Simulation summary

PBEsol ΔSCF on r²SCAN+rVV10 geometries predicts that a surface Si atom (bonded to 2 O and C, and to Cl of the adsorbate; 1.9 Å below the adsorbate-free surface's top heavy atom) beside reacted atomic Cl (bonded to the surface, from which CH3 came loose) on non-crystalline SiO2 carrying 4.1 Si-CH3 terminations per nm² of surface (surface coverage 0.69 nm⁻²) (remark: its lab check passed, but had no case like this; one small patch, and a learned potential made the glass; other products may be lower) has a BE(Si 2p3/2) relative to E_vac of the surface prior to adsorption (single-line experimental calibration) of 107.36 eV and a Si 2p3/2 chemical shift referenced to the substrate's own Si 2p3/2 line of -0.47 eV.